First-principles data

Compound  Space group  Method  Result
tetragonal Ag2Mg2Sr  I4/mmm  r2SCAN meta-GGA  interband contribution to ε_2 at 3 eV 2.1; interband contribution to ε_2 at 5 eV 2.7
TiSn2Se6  C2/m  r2SCAN+rVV10  Ti 3d electron count per atom (filled states) 2.5; normalized first moment of the occupied Ti 3d projected density of states about the VBM -2.47 eV; Sn 5s electron count per atom (filled states) 1.2; normalized first moment of the occupied Sn 5s projected density of states about the VBM -7.87 eV; Sn 5p electron count per atom (filled states) 2.1; Se 4p electron count per atom (filled states) 4.5